First-principles data

## Sn2ZrSe6 (R-3), -3.6% biaxial strain in the (0001) plane
rVV10 results
V/N: 26.2 Å³/atom

## AlInS4Zn (I-4)
r2SCAN+D3(BJ)-ATM results
electron effective mass: 0.26 m0